Computed values

formula  symmetry  theory  remark  result
In3MgBa  I-4m2  r2SCAN, for the best-conducting or the mean polarisation  above a zero of ε1 at 1.02 eV that is too damped to count  energy of the first plasmon for the polarisation of highest conductivity or averaged over polarisations 10.56 eV
Cs2KTa(O2)4  I-42m  DD-r2SCANH with spin-orbit coupling  -  calculated bandgap 7.90 eV